[r2SCAN (on a learned potential's structure)] a (10-11) grain boundary in Ru with S in hole 2: specific resistance = 0.698 fΩ m²